Simulation summary

cubic TiRh₇ [No. 225], (001) plane strained biaxially by +2% by r2SCAN+SOC => volume 14.1 Å³ per atom